Simulation summary

At the r2SCAN shifted to the HSE06 gap level, Tl3Ga9O2S13 [P-6] shows a long-wavelength refractive index of 2.35, an electronic part of the relative permittivity (εel) of 5.51, an index of refraction n for 589 nm light of 2.47, a birefringence in the long-wavelength limit of 0.023, a double refraction for 589 nm light of 0.021 and an Abbe's number of 15.
At the r2SCAN level, La4FeOS6 [Cm] shows a me* (DOS) of 4.7 mₑ, an effective DOS Nc (T = 300 K) of 2.5e+20 cm⁻³, an energy separation to the next conduction band of the same spin of 0.29 eV, a hole effective mass of 15 mₑ, an effective hole mass for density of states calculations of 5.8 mₑ and a VB effective density of states at 300 K of 3.5e+20 cm⁻³.
At the r2SCAN level, Ta3VMn4 [P4/mmm] shows a DOS at EF of 0.39 per eV per atom.
According to HSE06, TlCoFe2Br8 [P1] has a largest absolute integrated magnetization in any Fe atomic sphere of 3.90 μ_B, a largest absolute integrated magnetization in any Co atomic sphere of 2.63 μ_B and a largest absolute integrated magnetization in any Br atomic sphere of 0.16 μ_B.
According to r2SCAN, Ru6Cu3Sb8 [P-3m1] has a volume of 18.7 Å3/atom.
At the r2SCAN+rVV10 level, Ba3GaS4Br [Pnma] shows a convex hull distance ΔE_hull of 0.0 meV/atom, a cohesive energy Ec of 4.74 eV/atom and a density ρ of 4.54 g cm⁻³.
At the r2SCAN level, Ba4AuZn2 [Cmcm] shows a closest Zn–Zn contact distance of 2.49 Å, a first-neighbor distance r(Ba–Zn) of 3.34 Å and a first-neighbor distance r(Ba–Au) of 3.36 Å.
According to r2SCAN, YCoRuGa2 [I-4m2] has an imaginary dielectric function ε2 (interband only) at 0.5 eV of 63, an imaginary dielectric function ε2 (interband only) at 0.75 eV of 56, an imaginary dielectric function ε2 (interband only) at 1 eV of 32, an imaginary dielectric function ε2 (interband only) at 1.25 eV of 22, an imaginary dielectric function ε2 (interband only) at 1.5 eV of 23 and an imaginary dielectric function ε2 (interband only) at 2 eV of 19.
According to r2SCAN, Cs3IrH6 [Fm-3m] has a single-crystal elastic constant C11 of 44.0 GPa, a single-crystal elastic constant C12 of 13.3 GPa and a single-crystal elastic constant C44 of 11.4 GPa.
According to r2SCAN, HfTi3Mn2 [P4/mmm] has an imaginary dielectric function ε2 (interband only) at 3 eV of 15 and an imaginary dielectric function ε2 (interband only) at 5 eV of 8.4.
According to r2SCAN+rVV10, Cs2LiAs [Cmcm] has a magnitude of CQ(Li) of 0.433 MHz, a Li NQR frequency ν_NQR (highest line) of 0.217 MHz, a Vzz at the As nucleus of -2.39 ×10²¹ V/m², an asymmetry parameter η of the As EFG tensor of 0.35, a magnitude of CQ(As) of 17.9 MHz and an As NQR frequency ν_NQR (highest line) of 9.15 MHz.
At the r2SCAN level, MgCu5Zn2 [P4/mmm] shows a Cu 3d partial density of states at the Fermi level per eV per Cu atom of 0.084 and a Zn 3d partial density of states at the Fermi level per eV per Zn atom of 0.007.